First-principles data

compound & functional & shortest film–substrate distance [angstrom] & interfacial dipole energy [eV] \\
\hline
Fm-3m SrSe(100) covered by I4/mmm MoSi2(001) & r²SCAN+rVV10 & 2.91 & 1.81 \\